Computed values

| crystal | system | method | remark | result |
|---|---|---|---|---|
| bare Ru(0001) | Ru atom (in C12H13Ru; bonded to 8 C, and to 3 Ru of the surface) of reacted (benzene)(1,3-cyclohexadiene)ruthenium (split into C12H13Ru (on Ru) and H (on Ru)), coverage 0.99 per nm² | r2SCAN ΔSCF on r2SCAN+rVV10 geometries | its lab check passed, but had no case like this; other products may be lower; less sure for a transition metal in a compound | binding energy of the Ru 3d5/2 photoemission line (zero at the Fermi level, calibrated using one measured line) 280.08 eV; Ru 3d5/2 relative binding energy (substrate line set to zero) 0.08 eV; initial-state component of the Ru 3d5/2 binding energy shift with respect to the substrate line -0.33 eV; final-state term of ΔE_B(Ru 3d5/2) relative to the substrate peak 0.41 eV |
| clean RuAl(110) | surface Ru atom (bonded to 6 Al and 4 Ru, and to P of the adsorbate; 0.1 Å above the adsorbate-free surface's top heavy atom) beside intact adsorbed PH3, adsorbate coverage of 1.00 per nm² | PBEsol ΔSCF on r2SCAN+rVV10 geometries | its lab check passed, but had no case like this; its calibration, in a metal, may not carry over; at best metastable, as a reacted form is lower | binding energy of the Ru 3d5/2 photoemission line (zero at the Fermi level, calibrated using one measured line) 278.92 eV |
| clean Cu(111) surface | Ru atom (bonded to 4 O, and to Cu of the surface) of intact adsorbed RuO4, adsorbate coverage of 1.14 per nm² | r2SCAN ΔSCF on r2SCAN+rVV10 geometries | its lab check passed, but had no case like this; its calibration, in a metal, may not carry over; less sure for a transition metal in a compound | binding energy of the Ru 3d5/2 photoemission line (zero at the Fermi level, calibrated using one measured line) 281.62 eV |